Q: What does TPSS give for an indium atom occupying a calcium lattice site (In(Ca)) in calcium ruthenium trioxide in P6322, hexagonal (1 out of 6) (remark: doubtful: it includes the strain energy of another functional's geometry)?
A: The substitution energy is 3.76 eV.